HSE06 gives a defect pair of a Ga dopant on an Al site and a Li dopant on an Al site (Ga_Al–Li_Al) in aluminium nitride (charge +1, spin 3/2, about Cs symmetry, nucleus: N with 2 Al at 1.89 Å, 1 Ga at 1.96 Å and 1 Li at 2.08 Å, 3.48 Å from the atom with the most spin) a smallest-magnitude principal value of the ¹⁴N hyperfine tensor of -4.25 MHz, an intermediate-magnitude principal value of the ¹⁴N hyperfine tensor of -4.32 MHz, a ¹⁴N HFC tensor principal value of greatest magnitude of 28.7 MHz and a core-polarization correction to the ¹⁴N Fermi-contact hyperfine coupling of -11.1 MHz.